Compound & Method & Result \\
\hline
SrO(100) covered by Ir$_{4}$Si$_{5}$(001) & r2SCAN+rVV10 & shortest film–substrate distance 1.74 angstrom; interface dipole 3.76 eV \\
CaTe(100) covered by TiTc(100) & r2SCAN+rVV10 & shortest film–substrate distance 2.81 angstrom; interface dipole 1.09 eV \\
Pm-3m BaNbO3(110)/R-3 BaSnF6(01-12) & r2SCAN+rVV10 & shortest film–substrate distance 2.09 angstrom; interface dipole -0.909 eV \\
CdZnTe$_{2}$(100) [zincblende (110)] covered by Al(100), fit 3 & r2SCAN+rVV10 & shortest film–substrate distance 2.67 angstrom; interface dipole -0.261 eV \\
CoSb$_{3}$(110) covered by V$_{8}$N(110) & r2SCAN+rVV10 & shortest film–substrate distance 2.27 angstrom \\
MgO(100) covered by Ni$_{2}$B(110) & r2SCAN+rVV10 & shortest film–substrate distance 2.13 angstrom; interface dipole 1.98 eV \\
Li$_{3}$PO$_{4}$(100) covered by Al(110) & r2SCAN+rVV10 & shortest film–substrate distance 1.99 angstrom; interface dipole 2.00 eV \\
Cmcm TiSi2(010) on Pmc21 AlGaN2(010) [wurtzite (10-10)] & r2SCAN+rVV10 & shortest film–substrate distance 1.84 angstrom; interface dipole 1.48 eV \\
Cmcm CrB(010) on Pnma GeS(100) & r2SCAN+rVV10 & shortest film–substrate distance 2.10 angstrom; interface dipole 0.746 eV \\
ZnGa$_{2}$O$_{4}$(100) covered by PbClF(001) & r2SCAN+rVV10 & shortest film–substrate distance 2.38 angstrom; interface dipole -0.411 eV \\
SiC(100) [F$\bar{4}$3m] covered by PtGeSe(010) & r2SCAN+rVV10 & shortest film–substrate distance 2.06 angstrom; interface dipole -0.919 eV \\
SiO$_{2}$(100) [P4$_{1}$2$_{1}$2] covered by KMgF$_{3}$(110) & r2SCAN+rVV10 & shortest film–substrate distance 1.63 angstrom \\
R32 Ni3Se2(10-11) on I4/mmm SnF4(001) & r2SCAN+rVV10 & shortest film–substrate distance 2.07 angstrom; interface dipole -2.33 eV \\
Pm-3m BaMoO3(100) on Fm-3m Li3Sb(100), fit 2 & r2SCAN+rVV10 & shortest film–substrate distance 1.87 angstrom; interface dipole 0.929 eV \\
P4/mbm Mo3B2(110) on Fm-3m SrCl2(111) & r2SCAN+rVV10 & shortest film–substrate distance 2.55 angstrom; interface dipole 1.21 eV \\
AlP(100) covered by Mo$_{2}$B(001) & r2SCAN+rVV10 & shortest film–substrate distance 2.31 angstrom; interface dipole -0.908 eV \\
hexagonal GaN(11$\bar{2}$0) covered by CoAl(110) & r2SCAN+rVV10 & shortest film–substrate distance 2.05 angstrom; interface dipole 0.598 eV \\
SrTiO$_{3}$(100) covered by TaIr$_{3}$(100) & r2SCAN+rVV10 & shortest film–substrate distance 2.07 angstrom; interface dipole 0.934 eV \\
trigonal GeO$_{2}$(10$\bar{1}$0) covered by CaMg$_{2}$Bi$_{2}$(10$\bar{1}$1) & r2SCAN+rVV10 & shortest film–substrate distance 1.93 angstrom \\
cubic BN(111)B covered by Cu(111), fit 3 & r2SCAN+rVV10 & shortest film–substrate distance 1.84 angstrom \\
BP(110) covered by CaAg(010) & r2SCAN+rVV10 & shortest film–substrate distance 2.67 angstrom; interface dipole -2.33 eV \\
CdF$_{2}$(111) covered by V$_{2}$AlC(0001) & r2SCAN+rVV10 & shortest film–substrate distance 2.05 angstrom; interface dipole 0.303 eV \\
Ba$_{2}$ZnBi$_{2}$(110) covered by Ru(10$\bar{1}$0) & r2SCAN+rVV10 & shortest film–substrate distance 2.74 angstrom; interface dipole 2.69 eV \\
Sr$_{3}$V$_{2}$O$_{8}$(0001) covered by Ag(111) & r2SCAN+rVV10 & shortest film–substrate distance 2.65 angstrom; interface dipole 2.06 eV \\
monoclinic HfO$_{2}$(10$\bar{1}$) covered by Al(111), fit 2 & r2SCAN+rVV10 & shortest film–substrate distance 1.80 angstrom; interface dipole 0.734 eV \\
AlN(11$\bar{2}$0) covered by Ir$_{2}$P(110) & r2SCAN+rVV10 & shortest film–substrate distance 2.11 angstrom; interface dipole 0.948 eV \\
Si(110) covered by Ir$_{2}$Si(001), fit 2 & r2SCAN+rVV10 & shortest film–substrate distance 2.31 angstrom; interface dipole -0.00412 eV \\
Fm-3m Al(110) on F-43m BeTe(110) & r2SCAN+rVV10 & shortest film–substrate distance 2.48 angstrom; interface dipole -0.229 eV \\
Cr$_{2}$O$_{3}$(0001) covered by Al(111) & r2SCAN+rVV10 & shortest film–substrate distance 1.85 angstrom; interface dipole 0.896 eV \\
AgAlO$_{2}$(11$\bar{2}$0) covered by Ag$_{3}$Sn(100) & r2SCAN+rVV10 & shortest film–substrate distance 2.27 angstrom; interface dipole 0.706 eV \\
cubic C(111) covered by NbAs$_{2}$(10$\bar{1}$), fit 3 & r2SCAN+rVV10 & shortest film–substrate distance 1.98 angstrom \\
hexagonal GaN(10$\bar{1}$0) covered by hexagonal C(0001), fit 3 & r2SCAN+rVV10 & shortest film–substrate distance 3.10 angstrom; interface dipole -0.588 eV \\